Computed values

When Sn₂Ti₃O₁₀ (P-42₁m, #113) is calculated with r2SCAN+rVV10, the E_f is -2.8 eV/atom.
When Bi₂LuO₄Br (P4/mmm, #123) is calculated with r2SCAN+rVV10, the E_f is -2.2 eV/atom.